La4Mn3Co5Ge4 in R3m | DFT-LDA | E_form: -0.3 eV/atom
CdZnGe2O6 in R3 | r2SCAN meta-GGA | E_form: -1.7 eV/atom
Ga2AlPAs2 in Imm2 | PBEsol+D3 | E_form: -0.4 eV/atom
MgTaNbO6 in P-421m | MACE-MPA-0 (machine-learned potential) | E_form: -2.9 eV/atom
SnGeSb4Te4S4 in Cm | SevenNet-0 (machine-learned potential) (remark: doubtful: it includes the strain energy of another functional's geometry) | E_form: -0.2 eV/atom
Ge2SnSiO8 in P1 | DFT (PBEsol) | E_form: -1.9 eV/atom
Co2Sb in P4/nmm | DFT (PBEsol) | E_form: 0.0 eV/atom
WTiTe2Se2, atomically thin sheet | MACE-MPA-0 (machine-learned potential) | E_form: -0.6 eV/atom